First-principles data

amorphous SiO2 with 4.1 OH per nm², MoO2Cl2 adsorbed on a full inhibitor layer of hexamethyldisilazane (bound by SiMe3(NHSiMe3) + H* → SiC3H9* + SiC3H11N; 2.8 per nm²), 1.45 nm² cell by r²SCAN+rVV10 (remark: not checked against measurements; one patch of a glass that a learned potential made; the slab has a lower form) → molecular adsorption energy (negative if bound) -0.42 eV
bare (111) face of copper, tricarbonyl(trimethylenemethane)ruthenium adsorbed on a full inhibitor layer of acetylacetone (enol) (bound by Hacac → C5H7O2* + ½ H2; 2.7 per nm²), in-plane cell area 1.48 nm² by r²SCAN+rVV10 (remark: not checked against measurements; it binds more strongly between the inhibitors) → molecular adsorption energy (negative if bound) -0.40 eV
bare (110) face of tungsten, 1,2,4-triazole adsorbed, in-plane cell area 1.13 nm² by RPBE//r²SCAN+rVV10 (remark: not checked against measurements) → molecular adsorption energy (negative if bound) -0.84 eV
a-HfO2 (6.7 OH/nm²), HfCl4 adsorbed on a full inhibitor layer of benzenethiol (bound by PhSH + OH* → C6H5S* + H2O; 4.2 per nm²), in-plane cell area 1.19 nm² by HSE06-D3(BJ)//r²SCAN+rVV10 (remark: not checked against measurements; includes a rearrangement of the surface; one patch of a glass that a learned potential made) → molecular adsorption energy (negative if bound) -0.76 eV
bare (0001) face of ruthenium, dichlorobis(cyclopentadienyl)hafnium adsorbed on a full inhibitor layer of acetylacetone (enol) (bound by Hacac → C5H7O2* + ½ H2; 2.5 per nm²), in-plane cell area 1.57 nm² by r²SCAN+rVV10 (remark: not checked against measurements) → molecular adsorption energy (negative if bound) -0.96 eV
bare (110) face of molybdenum, butyl(dimethylamino)dimethylsilane adsorbed, in-plane cell area 1.12 nm² by rev-vdW-DF2//r²SCAN+rVV10 (remark: this method missed its lab check on desorption; crowded by its periodic images) → molecular adsorption energy (negative if bound) -1.40 eV
bare TiN(100), MoO2Cl2 adsorbed on a full inhibitor layer of benzotriazole (bound by benzotriazole → C6H4N3* + ½ H2; 5.0 per nm²), less one molecule per cell,, 1.78 nm² cell by r²SCAN+rVV10 (remark: not checked against measurements; it binds more strongly between the inhibitors; its electronic state is in doubt) → molecular adsorption energy (negative if bound) -0.44 eV
a-Al2O3 (7.2 OH/nm²), butanal adsorbed, in-plane cell area 1.11 nm² by HSE06-D3(BJ)//r²SCAN+rVV10 (remark: not checked against measurements; includes a surface proton's move; one patch of a glass that a learned potential made; the slab has a lower form) → molecular adsorption energy (negative if bound) -1.16 eV
β-Si3N4(0001) surface terminated with 6.0 OH nm⁻² and 6.0 NH nm⁻², tricarbonyl(1,3-cyclohexadiene)ruthenium adsorbed, in-plane cell area 1.50 nm² by HSE06-D3(BJ)//r²SCAN+rVV10 (remark: not checked against measurements; the slab has a lower form) → molecular adsorption energy (negative if bound) -0.68 eV
amorphous TiO2 with 4.1 OH per nm², tricarbonyl(trimethylenemethane)ruthenium adsorbed, 1.46 nm² cell by r²SCAN+rVV10 (remark: not checked against measurements; one patch of a glass that a learned potential made) → molecular adsorption energy (negative if bound) -0.84 eV